Simulation summary

[GGA-PBEsol] Mg2Sn5 [P4/mbm] (remark: doubtful): density of states within about 0.4 eV of the Fermi energy = 0.462 states/eV per atom
[vdW-DF3-opt2] ordered Hf0.5Ti0.5Te2 [Imma, no. 74], indium at the hafnium position (InHf), site fraction 1/4: density of states within about 0.4 eV of the Fermi energy = 0.458 states/eV per atom
[optPBE-vdW] ZrPtGe [P63mc, no. 186], (11-20) facet, 8.6 Å thin film: theoretical bandgap = 0.00 eV
[GGA-PBEsol] Zr10Cu4InGa [Cmmm, no. 65]: density of states within about 0.4 eV of the Fermi energy = 0.857 states/eV per atom, E_mix (ref. Zr5Cu2In and Zr5Cu2Ga, both I4/mmm) = 4.317 meV/atom
[HISS] PtAg3 [R-3m], (11-20) surface, 4.2 Å film: vacuum work function = 4.16 eV
[r2SCAN meta-GGA] Fe3W [Pm-3m, no. 221]: magnetization M = 0.98 μB per atom
[OFR2] hexagonal chromium heminitride, titanium at the chromium position (TiCr), site fraction 1/18 (remark: doubtful: it includes the strain energy of another functional's geometry): substitutional energy = -1.70 eV
[HSE06 hybrid DFT] Fe5Co6Si [Immm, no. 71], (001) facet, 11.8 Å thin film: density of states within about 0.2 eV of the Fermi energy = 0.139 states/eV per atom, spin polarization P close to the Fermi level = 68.15 %, maximum site-projected spin moment = 3.435 Bohr magnetons
[BEEF-vdW] Ca2Pt3AuGe4 [C222], In substituting for Ge (site 1 of 3), 1 in 12 (remark: doubtful: it includes the strain energy of another functional's geometry): substitutional energy = 0.14 eV
[GGA-PBEsol] Zr2NbAg [P4/mmm]: density of states within about 0.2 eV of the Fermi energy = 1.045 states/eV per atom, Fermi velocity averaged over the Fermi surface = 3.231 10⁵ m/s, isotropic shear modulus μ (Hill approximation) = 33.73 GPa, aggregate Young's modulus Y (VRH) = 92.47 GPa, C11 = 154.1 GPa, C12 = 127.4 GPa
[GGA-PBEsol] Ca3AgIn2 [P4/mmm, no. 123], (110) facet, 13.1 Å thin film (remark: doubtful): density of states within about 0.2 eV of the Fermi energy = 0.563 states/eV per atom
[optB88-vdW] La2Ni2Ga [Cmmm, no. 65], (100) facet, 3.9 Å thin film (remark: doubtful: it includes the strain energy of another functional's geometry): surface formation energy = 1.29 J/m²